crystal, space group, case, theory, remark, result
PdNi3GeSi, P3m1, "(11-20) surface, 4.0 Å film", PET-OMat-S (machine-learned potential), -, surface energy 1.42 J/m^2
HSbS2, P-1, "neutral vacant hydrogen site (VH), 32 atoms per supercell", HSE06+D3(BJ), -, computed max. energy gap near EF 0.967 eV; computed E_gap (HOMO-LUMO) 0.703 eV; net spin magnetic moment per cell 1 μB; maximum site-projected spin moment 0.201 μB
PbZrO3 (lead(II) zirconate), Imma, "substitutional gold impurity at the lead site (AuPb), 1 in every 8 substituted", HSE06, -, computed max. energy gap near EF 2.980 eV; computed E_gap (HOMO-LUMO) 0.000 eV; net spin magnetic moment per cell 1 μB; maximum site-projected spin moment 0.302 μB
Na2Ba6PN, P-3m1, -, WC, doubtful: it includes the strain energy of another functional's geometry, formation enthalpy -0.39 eV/atom
GaAl2P3, P31m, "substitutional tin impurity at the gallium site (SnGa), 1 in every 6 substituted", optB88-vdW, doubtful: it includes the strain energy of another functional's geometry, substitution energy 1.85 eV
TaV3Te8, P-6m2, "substitutional selenium impurity at the tellurium site (Se_Te) (site 4 of 4), 1 in every 24 substituted", r2SCAN+D3(BJ), -, density of states N(E) averaged over approximately EF ± 0.4 eV 0.427 states/eV per atom; spin polarization near the Fermi level 33.82 %; net spin magnetic moment per cell 11.62 μB; maximum site-projected spin moment 1.359 μB
KTbS2, R-3m, -, PBEsol+SOC, doubtful: the gap is so narrow that the bands may be crossed or inverted, computed energy gap 0.06 eV
AuAg8, I4/mmm, "(110) face, 12.2 Å thick film", r2SCAN+SOC, -, computed energy gap 0.00 eV
Ca2SnO4 (dicalcium stannate), Pbam, "substitutional vanadium impurity at the calcium site, 1 in every 8 substituted", PBEsol+SOC, -, net spin magnetic moment per cell 2.937 μB; maximum site-projected spin moment 2.478 μB; largest single-atom μ_orb (magnitude) 0.049 μB
ordered BaIrAl0.5In3.5, P2/m, -, HSE06, -, average volume per atom 24.8 Å³ per atom
Sc4HfAl2, R-3m, "(10-11) face, 4.1 Å thick film", r2SCAN+SOC, doubtful: it includes the strain energy of another functional's geometry, surface energy 1.58 J/m^2
ordered W0.75Mo0.25S1.5Te0.5, P-6m2, "neutral tellurium on the tungsten site (TeW) (next to 6 S), vs. pure elements, 36 atoms/cell", GAM, doubtful: it includes the strain energy of another functional's geometry, ΔEf 4.78 eV
Ga5AlP2Sb4, P1, "neutral vacant gallium site (VGa) (site 2 of 3), 24 atoms per supercell", MVS, -, computed max. energy gap near EF 0.844 eV; computed E_gap (HOMO-LUMO) 0.000 eV
CaSc2O4 (calcium scandium oxide), Cmcm, -, MGGAC, -, computed max. energy gap near EF 3.603 eV; computed E_gap (HOMO-LUMO) 3.603 eV
In6PAs5, Cm, -, GFN1-xTB (tight binding), -, transverse wave speed cT in a polycrystalline solid 1.566 km/s; θD^el 173.9 K
VTa2NbC4, R3m, "(11-20) surface, 6.2 Å film", r2SCAN, -, average nearest-neighbour interatomic distance 2.057 Å; distance between the top and bottom atomic planes of the slab 4.736 Å; smallest interatomic separation 1.915 Å
Fe5Co6Si, Immm, "(001) face, 5.9 Å thick film", PBEsol, -, surface energy 2.72 J/m^2
NbW2MoS8, Imm2, "Bi substituting for W, 1 in 4", HSE06+D3(BJ), doubtful: it includes the strain energy of another functional's geometry, substitution energy 6.32 eV
Ba2Au2SnAs, P-6m2, "(11-20) surface, 9.2 Å film", MACE-MPA-0 (machine-learned potential), -, surface energy 0.57 J/m^2
LaCrS3, Pnma, "(001) face, 6.5 Å thick film", PBEsol, -, E_vac − E_VBM 4.52 eV
TaRu3, P63/mmc, -, r2SCAN, -, average volume per atom 14.5 Å³ per atom
TiNi2Cu, P4/mmm, -, LDA, -, density of states N(E) averaged over approximately EF ± 0.2 eV 0.414 states/eV per atom; mean magnitude of the group velocity on the Fermi surface 4.071 10⁵ m/s
MoSiC2, R3m, "(11-20) face, 9.3 Å thick film", r2SCAN, -, vacuum work function 4.53 eV
ZrNbTe4, P-3m1, "substitutional tantalum impurity at the niobium site (TaNb), 1 in every 4 substituted", BEEF-vdW, -, density of states N(E) averaged over approximately EF ± 0.4 eV 0.520 states/eV per atom
Sb4Te3, R-3m, "(11-20) face, 10.8 Å thick film", r2SCAN, -, surface energy 0.44 J/m^2
BaAu2Si, I41/amd, "(110) face, 3.8 Å thick film", LDA, doubtful: it includes the strain energy of another functional's geometry, surface energy 0.78 J/m^2
SnSi3C2Ge2, Fmm2, -, r2SCAN+SOC, -, density of states N(E) averaged over approximately EF ± 0.4 eV 0.237 states/eV per atom
Sc4TiSb5, -, "(001) film, about 14 Å thick ({100} on the underlying cubic axes), with Zr for the outermost Sc", HSE06, -, vacuum work function 3.80 eV
Ta2NbAl2, -, "(100) film, film thickness ~14 Å, plane indexed on the ordered lattice, Ga replacing the outermost Al atoms", HSE06, -, computed energy gap 0.00 eV
ordered BeSe0.5Te0.5, I-42d, -, HSE06, -, lattice constant a 5.391 Å; c-axis lattice parameter 10.77 Å; density 4.767 g/cm3; average nearest-neighbour interatomic distance 2.294 Å; smallest interatomic separation 2.251 Å
Cu2CdGeSSe3, Cm, "(010) face, 4.0 Å thick film", r2SCAN+D3(BJ), -, E_vac − E_VBM 5.78 eV
Mn2FePd3Ni6, Amm2, "neutral Ni vacancy (next to 2 Fe, 2 Mn, 4 Ni and 4 Pd), 24-atom cell, from the pure elements", MACE-MPA-0 (machine-learned potential), -, ΔEf 1.45 eV